DFT results

We ran r2SCAN-L on a neutral Li interstitial in Na2CaZn2O4 in C2/m (27-atom cell, from the pure elements) (remark: doubtful: it includes the strain energy of another functional's geometry) and found that its formation energy E_f is 0.34 eV.